When the I-42d ZnSnAs<sub>2</sub> (110)/P-4m2 AlInAs<sub>2</sub> (100) [zincblende (110)] heterointerface is calculated with DFT-HSE06 (remark: not checked against measurements), the VBO (ZnSnAs<sub>2</sub> relative to AlInAs<sub>2</sub>) is 0.28 eV and the CBO (ZnSnAs<sub>2</sub> relative to AlInAs<sub>2</sub>) is -0.47 eV.

We ran r²SCAN+rVV10 with HSE06 band edges on the F-43m GaN (111)A/P6<sub>3</sub>mc ZnO (0001)B heterointerface and found that its VBO (GaN relative to ZnO) is 0.36 eV and its CBO (GaN relative to ZnO) is 0.85 eV. In experiments on the interface of GaN with ZnO, the valence band offset is 0.8 eV (GaN's edge is the higher). In experiments on the interface of ZnO with GaN, the conduction band offset is 0.53 eV (in size, (0001) face, sputtered polycrystalline ZnO on GaN(0001), type II, photoemission).